Computed values

Al3Si (Pm-3m), (100) surface
functional: DFT (PBEsol)
E_surf: 0.95 J m⁻²